Calculations on HgZnSSe (R3m) with r2SCAN yield a calculated smallest direct gap of 0.665 eV.
Calculations on the HfPtS₂Se₂(110) surface (Imm2, #44) (15.8 Å thin film) with HSE06+D3(BJ)-ATM yield a calculated smallest direct gap of 1.048 eV.
Calculations on Ga₃PAs₂ (Imm2, #44) with HSE06@PBE yield a calculated smallest direct gap of 1.719 eV.
With HSE06@PBE, we obtain for the NaAlAsI(110) surface (Fmmm, #69) (8.8 Å thin film) a calculated smallest direct gap of 1.280 eV.
Calculations on CaZn₂As₂ (P3̄m1, #164) with HSE06@PBE yield a calculated smallest direct gap of 1.072 eV.
With PBEsol, we obtain for InSe (Pnnm, #58) a calculated smallest direct gap of 1.041 eV. In experiments on InSe (layered), the smallest direct gap is 1.42 eV (optical).
Calculations on Zn₃S₂Se (P3m1, #156) with PBEsol yield a calculated smallest direct gap of 1.497 eV.
Calculations on the Mg₃P₂(111) surface (Pn3̄m, #224) (6.9 Å thin film) with HSE06@PBE yield a calculated smallest direct gap of 2.110 eV. Experimentally, bulk Mg3P2 (Ia-3) has a band gap of 1.6 eV (approximate value).
Calculations on a sheet of PbSn2O3 (P21/m) (2 layers) with rev-vdW-DF2 yield a calculated smallest direct gap of 2.079 eV.
Calculations on a 2D form of ordered In₀.₅Ga₀.₅S₀.₅Se₀.₅ (Cm, #8) (2 monolayers) with HSE06@PBE yield a calculated smallest direct gap of 2.154 eV.
With LDA, we obtain for the ordered AlP₀.₅As₀.₂₅Sb₀.₂₅(112̄0) surface (R3m, #160) (6.1 Å thin film) (remark: doubtful: the gap is so narrow that the bands may be crossed or inverted) a calculated smallest direct gap of 0.112 eV.
With HSE06@PBE, we obtain for ZrO2 (P42/nmc) a calculated smallest direct gap of 6.157 eV. Experimentally, ZrO2 (tetragonal, P42/nmc) has a smallest direct gap of 5.87 eV (film, nanostructure, 5 nm layers in Al2O3 nanolaminate, Al2O3 absorption subtracted, optical transmission and reflection).